Computed values

formula  symmetry  system  method  remark  result  experimental value
LaPdGe2  -  (001) slab, thickness ≈ 9 Å, Lu substituted for the outermost La  HSE06  -  work function Φ 4.37 eV  -
CuCdGaS3  Cm  -  HSE06  -  shortest nearest-neighbor distance 2.244 angstrom  -
Sr2SnO4  P42/ncm  W substituting for Sn, 1 in 4  r²SCAN+rVV10  -  M_tot per cell 2 Bohr magnetons; largest single-site spin moment (m_max) 1.010 Bohr magnetons  -
CuMnSeTe  Cm  neutral manganese monovacancy, 32-atom supercell, referenced to the pure elements  PBEsol  -  formation energy E_f 1.14 eV  -
Y3FeAg  -  (010) slab, film thickness ~8 Å, plane indexed on the ordered lattice, Zn replacing the outermost Ag atoms  HSE06  -  work function Φ 2.87 eV  -
TaMoCN  P-3m1  -  r²SCAN  -  density of states within about 0.4 eV of the Fermi energy 0.282 states/eV per atom  -
V2Ti2O7  C2/m  (010) surface, 8.6 Å film  r²SCAN  -  total magnetic moment per atom 0.36 μ_B/atom  -
Au5Zn4Ge(110) surface  P4/mmm  9.1 Å thick film  optPBE-vdW  -  work function Φ 4.90 eV  -
Ti2Ru3RhAl2  Pmm2  neutral ruthenium monovacancy (next to 2 Al and 6 Ti), 32-atom supercell, referenced to the pure elements  PBEsol  -  formation energy E_f 2.63 eV  -
Y2ScN3  Cmc21  neutral hydrogen interstitial, supercell size: 36 atoms  mBEEF  -  calculated widest DOS gap near the Fermi level E_F 1.239 eV; calculated occupied-unoccupied gap 0.000 eV  -
CdGePAs(010) surface  Cc  8.2 Å thick film  HSEsol  -  calculated minimum direct energy gap 1.432 eV  -
LaY2Sc2  P4/mbm  -  PET-OMat-S (machine-learned potential)  -  shear modulus (VRH average) 21.84 GPa; Hill Young's modulus E_H 55.08 GPa; C11 62.88 GPa; C12 26.45 GPa; C13 27.29 GPa; C33 57.91 GPa  -
A-type Y2O3  P-3m1  (10-11) surface, 16.6 Å film  HSE06  -  γ_surf 1.98 J/m^2  Y2O3 (cubic, Ia-3): mean surface energy = 1.66 J/m² (surface enthalpy)
Ta4Co3  P6/mmm  -  HISS  -  density of states within about 0.4 eV of the Fermi energy 0.574 states/eV per atom  -
In2Si2O7  C2/m  Pb substituting for In, 1 in 6  r²SCAN  -  substitution energy 2.59 eV  -
TiGaF5  C2/c  scandium-for-titanium substitution, site fraction 1/4  HSE06  doubtful: differences from other cells or methods may come from unequal k-meshes, smearings or other settings  largest single-site spin moment (m_max) 0.486 Bohr magnetons  -
MoNi14Ge  P4/mmm  -  PBEsol  -  density of states within about 0.4 eV of the Fermi energy 1.435 states/eV per atom; largest single-site spin moment (m_max) 0.559 Bohr magnetons  -
ordered In0.875Ga0.125Se  R3m  -  r²SCAN+D3(BJ)  -  atomic volume 28.9 Å³ per atom  -
MgScSe2  P-3m1  neutral selenium monovacancy (next to 6 Mg), 36-atom supercell, referenced to the pure elements  r²SCAN  -  formation energy E_f 4.43 eV  -
silver thioaluminate  P3m1  gallium-for-silver substitution, site fraction 1/9  HSE06  -  lattice constant a 3.525 angstrom; length of lattice vector c 6.913 angstrom; average bond length at the dopant site (4 nearest neighbors) 2.759 angstrom; volumetric strain based on volume per atom 1.111 %  -
MgNi2In4(10-11) surface  R-3m  7.4 Å thick film  PBEsol  -  γ_surf 0.93 J/m^2  -
orthorhombic perovskite calcium ruthenium trioxide  -  -  r²SCAN+rVV10  doubtful: it includes the strain energy of another functional's geometry  formation energy per atom -2.13 eV/atom  -
Sn2SiGeO6  C2/m  -  MACE-MPA-0+D3(BJ) (machine-learned potential)  -  highest Γ-point phonon frequency of the simulation cell 694.5 cm-1  -
MgSnSi2O6  -  neutral O vacancy (next to 1 Mg and 2 Si) in a sheet, 30-atom cell  r²SCAN  doubtful  ionization potential (IP) 3.26 eV  -